{"formula": "Pt3Ga7", "sg": "Im-3m", "xc": "DFT-r2SCAN", "incompressibility [GPa]": 129}
{"formula": "monoclinic Bi2MnScO6", "sg": "C2/c, No. 15", "xc": "r2SCAN+U", "incompressibility [GPa]": 96}
{"formula": "rhombohedral Li2SrCu2P2", "sg": "R-3m, No. 166", "xc": "DFT-r2SCAN", "incompressibility [GPa]": 65}
{"formula": "trigonal ordered HgSe0.25S0.75", "sg": "P3221, No. 154", "xc": "r2SCAN+rVV10", "incompressibility [GPa]": 24}